Calculated properties

According to DFT (r2SCAN), the (10-1) facet of Sr6Si2O [P21/c, monoclinic] (terminated by Sr over Sr and Sr) has a Sr surface-atom displacement along the outward normal, referenced to the slab center of 0.01 Å.
According to hybrid DFT (HSE06), a random alloy of Bi2O2.25S0.75 [P21/c, monoclinic] (remark: The cell didn't keep the structure that is given, since its atoms moved up to 1.2 Å from their sites, so its values are those of a distorted form) has a theoretical electronic band gap E_g with SOC included of 2.04 eV.
At the hybrid DFT (HSE06) level, a F-for-O substitution in sinoite (Si2N2O) shows a (+1/-1) charge transition level above the VBM of 3.88 eV and a (+1/-1) charge transition level below the CBM of 2.72 eV.
At the DFT (r2SCAN) level, the (111) surface of Nb3Te [Pm-3n] (ending in Te over 3 Nb) shows an electron work function of 3.80 eV.
At the r²SCAN+U level, the (01-12) surface of FeIn(BO3)2 [R-3] (ending in half a plane of B2O2 over 2 O) shows a position of filled surface states above the valence band edge of 0.15 eV and an isotropic part of the surface stress tensor (positive for tension) of 1.2 N/m.
At the r²SCAN with HSE06 band edges level, a Te-for-Sb substitution in Al2SrSb2O7 [R32, rhombohedral] shows a (+1/0) charge transition level above the VBM of 3.17 eV, a (+1/0) charge transition level below the CBM of 1.21 eV, a (0/-1) charge transition level above the VBM of 3.59 eV, a (0/-1) charge transition level below the CBM of 0.78 eV, a (-1/-2) charge transition level above the VBM of 3.95 eV and a (-1/-2) charge transition level below the CBM of 0.42 eV.
At the DFT (r2SCAN) level, the (20-1) surface of Y2Cr2Si2C [C2/m] (ending in half a plane of C over Y) shows an electron work function of 3.04 eV.
According to DFT (r2SCAN), the (102) facet of MoLu2O6 [I-42m, tetragonal] (terminated by O (out of LuO2) over LuO (out of LuO2) and MoO2) has a γ_surf of 0.90 J m-2.
According to hybrid DFT (HSE06), the (1-11) surface of InGeTaS5 [P-1] (ending in S over 2 S, from the bulk band edges) has an EA of 5.24 eV.
At the r²SCAN with HSE06 band edges level, an interstitial H atom in CuErS2 [Pnma, orthorhombic] (remark: 4f levels left out) shows a (+1/-1) charge transition level above the VBM of 1.62 eV and a (+1/-1) charge transition level below the CBM of 1.04 eV.
At the r²SCAN+rVV10 level, a neutral Tl monovacancy in TaTlOBr2Cl2 [C2, monoclinic] (Tl-rich growth conditions) shows a formation enthalpy of 2.85 eV.
According to hybrid DFT (HSE06), the (121) facet of C4H14MnN8O6 [P-1, triclinic] (terminated by O over H, from the bulk band edges) has an ionization energy of 6.58 eV.
According to r²SCAN+U, a neutral Nb monovacancy in langasite NbFe3Ba3Si2O14 (Nb-rich growth conditions) has a change in total magnetization of -1 μB.
At the r²SCAN+rVV10 with HSE06 band edges level, S vacancy in NbS3-I [P-1] (site 2i at 0.38 0.38 0.19) shows a number of unpaired electrons in the +2 charge state of 0.00, a number of unpaired electrons in the +1 charge state of 1 and a number of unpaired electrons in the 0 charge state of 0.00.
At the DFT (r2SCAN) level, the (102) facet of InCu2BSe4 [I-4, tetragonal] (terminated by a half-occupied layer of Se over Se and Cu2InBSe2, from the bulk band edges) shows an EA of 4.23 eV.
According to DFT (r2SCAN), a dilute Si solute in Mn2VTi [P4/mmm, tetragonal] (remark: it replaces V; with a chemical potential of -0.41 eV for the replaced atom) has a dissolution energy from the elemental solute of -1.12 eV.